Computed values

When PdScMg₂ in F4̄3m is calculated with HSE, the elastic stiffness c44 is 38.35 GPa, the Poisson's ratio (Voigt–Reuss–Hill average) is 0.344, the polycrystalline longitudinal sound velocity is 4.884 km s⁻¹, the transverse wave speed c_T in a polycrystalline solid is 2.382 km s⁻¹ and the Debye temperature from elastic constants is 298.9 K.